An O atom (bonded to 1 In, 1 Ga and 1 Zn; to 2 In, 1 Ga and 1 Zn without the defect; 2.59 Å from the defect) at an O vacancy (charge +2; the missing O was bonded to 4 In; nearest metals In at 2.3 Å, In at 2.5 Å, In at 2.6 Å, Zn at 3.2 Å and In at 3.4 Å) in amorphous 4:2:3 indium-gallium-zinc oxide was studied in LAK on r²SCAN geometries (remark: such values missed their lab check; a learned potential made the glass; the sign means little, as η is near 1), where its ¹⁷O quadrupole coupling C_Q (eQV_zz/h) equals 3.76 MHz.
Within transition-state theory on r²SCAN+rVV10, the reaction Sr-O + H2 → Sr-H + H-O of one molecule with one Sr-O bond in amorphous SrTiO3 (at one 2.47 Å bond picked for a low product, with the attacked Sr bonded to 8 O, and the leaving O to 1 Ti and 2 Sr at angles of 102° and 117° to the bond) (remark: not checked against measurements; a learned potential made the glass; other bonds change too; the search is unsure in glasses with a metal; reducing the cations instead may be far more favourable; the attacked bond doesn't fully break; a higher saddle may lie on the way; no tunnelling or back reaction) is found to have a log₁₀ of the elementary-step rate constant in s⁻¹ once the molecule has reached the bond, at 400 °C of 9.6, a base-10 logarithm of the per-bond reaction rate in s⁻¹ under equilibrium with the gas phase (p = 1 bar, T = 400 °C) of 0.1, a log₁₀ of the elementary-step rate constant in s⁻¹ once the molecule has reached the bond, at 900 °C of 10.8 and a base-10 logarithm of the per-bond reaction rate in s⁻¹ under equilibrium with the gas phase (p = 1 bar, T = 900 °C) of 2.8.